Within HSE06 ΔSCF on r²SCAN geometries, a Ga atom (with a share of the trapped electrons; neighbours O at 1.88, 1.94 and 1.97 Å; nearest metal Zn at 2.44 Å; 1.76 Å from the defect) at an O vacancy (charge 0; the missing O was bonded to 1 In, 1 Ga and 2 Zn; nearest metals Zn at 1.7 Å, Ga at 1.8 Å, Zn at 2.3 Å, In at 2.4 Å and Zn at 2.9 Å) in melt-quenched amorphous InGaZnO4 (quench rate 3 K/ps) (remark: not checked against measurements; a learned potential made the glass) is found to have a core-level Ga 2p binding-energy shift (relative to its element's mean in the defect-free film) of -0.19 eV. Within HSE06 ΔSCF on r²SCAN geometries, a Ga atom (with a share of the trapped electrons; neighbours O at 1.84, 1.85 and 2.02 Å; nearest metal Ga at 2.51 Å; 1.67 Å from the defect) at an O vacancy (charge 0; the missing O was bonded to 1 In, 2 Ga and 1 Zn; nearest metals Ga at 1.7 Å, Ga at 1.7 Å, Zn at 1.8 Å, In at 2.7 Å and Ga at 3.2 Å) in a-InGaZnO (In:Ga:Zn = 1:3:6) (remark: not checked against measurements; a learned potential made the glass) is found to have a core-level Ga 2p binding-energy shift (relative to its element's mean in the defect-free film) of 0.22 eV.